| crystal | symmetry | case | functional | remark | result |
|---|---|---|---|---|---|
| trigonal WHg₈SSe₆ | P3m1 | - | rVV10 | - | density of states within about 0.4 eV of the Fermi energy 0.448 states/eV per atom |
| cubic germanium disulfide | Pa3̄ | - | r2SCAN | - | density of states within about 0.4 eV of the Fermi energy 0.392 states/eV per atom |
| hexagonal NbTaN₂ | P6̄m2 | - | PBE | - | density of states within about 0.4 eV of the Fermi energy 0.091 states/eV per atom; energy relative to the P6̄2m ordering -0.279 meV/atom |
| orthorhombic CdMg₂AsP | Pmm2 | uniaxially strained by -1.2% along [010] | PBEsol | doubtful: the average over energy may be far from the value at the Fermi level itself, and can even change the other way | density of states within about 0.4 eV of the Fermi energy 0.138 states/eV per atom |
| trigonal PbSi₃C₃Sn | P3m1 | - | LAK | - | density of states within about 0.4 eV of the Fermi energy 0.174 states/eV per atom |
| hexagonal V₁₀Ge₃Si₃ | P6̄2m | - | r2SCAN | - | density of states within about 0.4 eV of the Fermi energy 0.731 states/eV per atom |
| tetragonal NiCoRu₂Si₈ | P4mm | - | PBEsol | - | density of states within about 0.4 eV of the Fermi energy 0.408 states/eV per atom |
| hexagonal TlFe₃Se₃ | P6₃/m | keeping the Fe₃TlTe₃ lattice | PW91 | - | density of states within about 0.4 eV of the Fermi energy 0.596 states/eV per atom; spin polarisation near the Fermi level 36.43 %; largest on-site spin moment 2.037 μ_B |
| monoclinic VTi₂CN₂ | C2/m | -0.5% (100) biaxial strain | PW91 | - | density of states within about 0.4 eV of the Fermi energy 0.436 states/eV per atom |
| monoclinic HfSi₅C₃Ge₃ | Pm | - | WC | - | density of states within about 0.4 eV of the Fermi energy 0.298 states/eV per atom |
| hexagonal ReTi₂WS₈ | P6̄m2 | +1.6% (0001) biaxial strain | PBE | doubtful: the average over energy may be far from the value at the Fermi level itself, and can even change the other way | density of states within about 0.4 eV of the Fermi energy 0.366 states/eV per atom |
| TaNbW2Se8 | P-6m2 | - | PBE+D3(BJ) | - | density of states within about 0.4 eV of the Fermi energy 0.376 states/eV per atom; Hill-averaged shear modulus GH 35.57 GPa; E_VRH 87.71 GPa; elastic stiffness coefficient c11 174.3 GPa; elastic stiffness coefficient c12 45.74 GPa; elastic stiffness coefficient c13 10.07 GPa |
| trigonal Ga₃N₂P | P3m1 | - | PBE | - | density of states within about 0.4 eV of the Fermi energy 0.061 states/eV per atom |
| rhombohedral Au₂O₃I | R3̄m | external pressure of 4 GPa | PBEsol | - | density of states within about 0.4 eV of the Fermi energy 0.706 states/eV per atom |
| WMo3Te8 | Pm | - | r2SCAN+rVV10 | - | density of states within about 0.4 eV of the Fermi energy 0.280 states/eV per atom |
| Co₆Nb₇ mu phase | - | uniaxially strained by +1% along [0001] | revPBE | - | density of states within about 0.4 eV of the Fermi energy 1.081 states/eV per atom |